DFT results

crystal; symmetry; method; remark; result
cubic NbSrO3; -; PET-OMat-S (machine-learned potential); -; "arithmetic mean of the Voigt and Reuss shear moduli 71.26 GPa; VRH Young's modulus 187.3 GPa; elastic tensor component C11 321.0 GPa; elastic tensor component C12 91.20 GPa; elastic tensor component C44 51.24 GPa; ν (Hill average) 0.314"
Hg3SeTe2; P3m1; GGA-PBE; doubtful: the k-mesh, or the interpolation on it, may be too coarse; "arithmetic mean of the Voigt and Reuss shear moduli 11.58 GPa; VRH Young's modulus 31.39 GPa; elastic tensor component C11 54.40 GPa; elastic tensor component C12 30.39 GPa; ν (Hill average) 0.355; vL (polycrystal) 2.634 km/s"